Computed values

r²SCAN gives tungsten at the tantalum position (W_Ta) in LiNbO3-type lithium tantalate (on 1 of 8 sublattice sites) (remark: doubtful: it includes the strain energy of another functional's geometry) a substitution energy of 3.91 eV.

SevenNet-0 (machine-learned potential) predicts that lead at the aluminum position (Pb_Al) in wurtzite aluminium phosphide (on 1 of 18 sublattice sites) has a substitution energy of 2.30 eV.